First-principles data

| Crystal | Theory | Remark | Result |
|---|---|---|---|
| gaseous IrF5 | PBE0-D3(BJ)//ωB97X-D3(BJ) | a ground state's spin is unsure; strong spin-orbit coupling is left out | energy of the quintet relative to the triplet 15.9 kJ/mol |
| gaseous WF2 | ωB97M(2)//PBE0-D3(BJ) | spin-orbit coupling is treated only roughly; a ground state's spin is unsure | energy of the quintet relative to the triplet 38.1 kJ/mol; triplet → BS singlet spin-state energy ΔE 36.4 kJ mol⁻¹ |
| gaseous TaI | ωB97M(2)//PBE0-D3(BJ) | spin-orbit coupling is treated only roughly; a ground state's spin is unsure | energy of the quintet relative to the triplet -5.5 kJ/mol; triplet → BS singlet spin-state energy ΔE 30.3 kJ mol⁻¹ |
| gaseous CoCl | ωB97M(2)//PBE0-D3(BJ) | - | energy of the quintet relative to the triplet 61.0 kJ/mol; triplet → BS singlet spin-state energy ΔE 71.0 kJ mol⁻¹ |
| gaseous TaCl | PBE0-D3(BJ) | spin-orbit coupling is treated only roughly; a ground state's spin is unsure | energy of the quintet relative to the triplet -11.1 kJ/mol; triplet → BS singlet spin-state energy ΔE 24.2 kJ mol⁻¹ |
| gaseous Co(CH3N(CH3)CH2CHN(CH3)CH3)Cl2 | r2SCAN-D4//ωB97X-D3(BJ) | spin-contaminated | energy of the quintet relative to the triplet 43.1 kJ/mol |
| gaseous TaMe | ωB97M-V//PBE0-D3(BJ) | - | energy of the quintet relative to the triplet 43.0 kJ/mol; triplet → BS singlet spin-state energy ΔE 32.3 kJ mol⁻¹ |